According to HSE, interstitial H in a stack of amorphous HfO2 between TiN(001) electrodes with 5.2 more O per nm² (3.2 Å inside the electrode from interface 1, 8.6×10¹³ per cm²) (remark: one site in one model; not checked against measurements) has a formation energy at the electrode's Fermi level (against H2 molecules) of 2.33 eV. According to r²SCAN, F on O's site in a stack of amorphous HfO2 and amorphous SiO2 between TiN(001) electrodes with 1.7 more O per nm² (11.0 Å from the electrode's outer plane at interface 1 (with the amorphous HfO2) and 1.2 Å from the boundary between the oxides, in the amorphous HfO2, at a site bonded to 3 Hf, 8.6×10¹³ per cm²) (remark: one site in one model; includes a wider rearrangement of the stack; a lone defect's would differ; not checked against measurements) has a formation energy at the electrode's Fermi level (against F2 molecules and O2 molecules) of 0.96 eV. At the LAK level, interstitial oxygen in a stack of amorphous Al2O3 sandwiched between Mo(110) electrodes (in the electrode, 3.3 Å from interface 1, 8.9×10¹³ cm⁻²) (remark: one site in one model; not checked against measurements) shows a formation energy at the electrode's Fermi level (against O2 molecules) of -0.68 eV. At the LAK level, interstitial O in a stack of orthorhombic Hf0.5Zr0.5O2 between TiN(111) electrodes (at interface 2, 1.2 Å away from the last atomic plane of the electrode, 6.3×10¹³ cm⁻²) (remark: one site in one model; not checked against measurements) shows a formation energy at the electrode's Fermi level (against O2 molecules) of -5.79 eV. At the HSE level, oxygen vacancy in TaN(001)/a-SiO2/TaN(001) stack with 4.0 extra O atoms per nm² (site in the amorphous SiO2 film with 2 Si bonds, 3.9 Å from the electrode's outermost plane at interface 1, 8.0×10¹³ cm⁻²) (remark: one site in one model; not checked against measurements) shows a formation energy at the electrode's Fermi level (against O2 molecules) of 5.22 eV and an energy to move this site's O to the nearer interface (negative if favourable) of 1.85 eV. At the r²SCAN level, H replacing O in amorphous HfO2 between platinum (111) electrodes (1.9 Å from the terminating plane of the electrode at interface 1, local bonding 2 Hf + 1 Pt, density per area 9.9×10¹³ cm⁻²) (remark: one site in one model; the defect moves or rebonds away from this site; includes a wider rearrangement of the stack; not checked against measurements) shows a formation energy at the electrode's Fermi level (against H2 molecules and O2 molecules) of 1.79 eV. According to r²SCAN, Cl substituting for O in a Ti3AlC(001)/monoclinic HfO2(001)/Ti3AlC(001) stack (in monoclinic HfO2, 8.8 Å from the outermost electrode layer at interface 1, site with 3 Hf nearest neighbours, areal density 7.5×10¹³ cm⁻²) (remark: one site in one model; far spins add noise; not checked against measurements) has a formation energy at the electrode's Fermi level (against Cl2 molecules and O2 molecules) of 5.54 eV. At the LAK level, V_O defect in a stack of m-ZrO2(010) sandwiched between TiN(001) electrodes, with added O at an areal density of 5.5 nm⁻² (in monoclinic ZrO2, 7.1 Å from the outermost electrode layer at interface 2, site with 4 Zr nearest neighbours, areal density 9.2×10¹³ cm⁻²) (remark: one site in one model; not checked against measurements) shows a formation energy at the electrode's Fermi level (against O2 molecules) of 6.32 eV, a scavenging energy to move this site's O into the electrode (negative if favourable) (on an inner site of the electrode's N, which is pushed towards the interface or into it) of 5.63 eV, a scavenging energy to move this site's O into the electrode (negative if favourable) (in a vacancy of N that the electrode already has) of 1.60 eV and an energy to move this site's O to the nearer interface (negative if favourable) of 4.37 eV. According to r²SCAN, F-substituted O site in an a-HfO2 stack with W(110) electrodes on both sides and 6.2 more O per square nanometre (1.6 Å from the terminating plane of the electrode at interface 1, local bonding 1 Hf + 2 W, density per area 8.8×10¹³ cm⁻²) (remark: one site in one model; not checked against measurements) has a formation energy at the electrode's Fermi level (against F2 molecules and O2 molecules) of 0.58 eV. At the HSE level, interstitial H in a stack of monoclinic HfO2(010) sandwiched between Mo(110) electrodes (9.4×10¹³ defects/cm² in monoclinic HfO2, 10.2 Å from the electrode's outermost atomic layer at interface 1) (remark: one site in one model; only one void was searched; not checked against measurements) shows a formation energy at the electrode's Fermi level (against H2 molecules) of 1.30 eV. According to HSE, an O vacancy in a stack of amorphous SiO2 between Pt(111) electrodes (1.5 Å from the electrode's outer plane at interface 1, at a site bonded to 2 Pt + 1 Si, 9.9×10¹³ per cm²) (remark: one site in one model; includes a wider rearrangement of the stack; run without spin; not checked against measurements) has a formation energy at the electrode's Fermi level (against O2 molecules) of 1.59 eV, a scavenging energy to move this site's O into the electrode (negative if favourable) (between the electrode's inner atoms) of 2.27 eV and an energy to move this site's O to the nearer interface (negative if favourable) of 0.18 eV. At the GGA-PBEsol level, F replacing O in amorphous Al2O3 between tungsten (110) electrodes (1.9 Å from the terminating plane of the electrode at interface 1, local bonding 1 Al + 3 W, density per area 8.8×10¹³ cm⁻²) (remark: one site in one model; not checked against measurements) shows a formation energy at the electrode's Fermi level (against F2 molecules and O2 molecules) of 0.31 eV. At the r²SCAN level, an O vacancy in a stack of amorphous HfO2 sandwiched between TaN(001) electrodes (site in the amorphous HfO2 film with 3 Hf bonds, 3.7 Å from the electrode's outermost plane at interface 2, 8.0×10¹³ cm⁻²) (remark: one site in one model; not checked against measurements) shows a formation energy at the electrode's Fermi level (against O2 molecules) of 6.29 eV, a scavenging energy to move this site's O into the electrode (negative if favourable) (between the electrode's inner atoms) of 5.26 eV, a scavenging energy to move this site's O into the electrode (negative if favourable) (in a vacancy of N that the electrode already has) of 4.37 eV and an energy to move this site's O to the nearer interface (negative if favourable) of 2.08 eV. According to LAK, H on O's site in a stack of orthorhombic Hf0.5Zr0.5O2 between W(001) electrodes (1.9 Å from the electrode's outer plane at interface 1, at a site bonded to 2 Hf + 1 W, 7.5×10¹³ per cm²) (remark: one site in one model; not checked against measurements) has a formation energy at the electrode's Fermi level (against H2 molecules and O2 molecules) of 4.44 eV. At the r²SCAN level, interstitial hydrogen in a stack of amorphous HfO2 sandwiched between Ru(0001) electrodes (7.5 Å from the electrode's outermost atomic layer at interface 1, in the amorphous HfO2, 10.5×10¹³ cm⁻²) (remark: one site in one model; includes a wider rearrangement of the stack; only one void was searched; not checked against measurements) shows a formation energy at the electrode's Fermi level (against H2 molecules) of -0.73 eV. According to HSE, interstitial H in a TiN(001)/a-Al2O3/TiN(001) stack (in the electrode, 3.6 Å from interface 2, 8.6×10¹³ cm⁻²) (remark: one site in one model; not checked against measurements) has a formation energy at the electrode's Fermi level (against H2 molecules) of 2.35 eV.